DFT results

Sn2Se3 (R-3m), sheet, 1 layer
functional: r2SCAN+D3(BJ)
N(E) within ~0.2 eV of E<sub>F</sub>: 0.339 states/eV per atom

trigonal Mg<sub>2</sub>HgZnS<sub>4</sub> (P3m1), neutral F interstitial, supercell size: 32 atoms
functional: r2SCAN
max. displacement of host atoms: 0.307 Å

InGa2AlP4 (I-4), neutral Ga-on-In antisite, 40-atom cell
functional: r2SCAN
calculated largest spacing between adjacent energy levels near the Fermi level: 1.954 eV
calculated electronic gap between occupied and empty levels: 1.954 eV

triclinic Cd<sub>4</sub>Zn<sub>2</sub>STe<sub>5</sub> (P1), substitutional Al on the Zn site (site 1 of 2), substituted fraction x = 1/6
functional: HSE06
substitution energy: 1.2 eV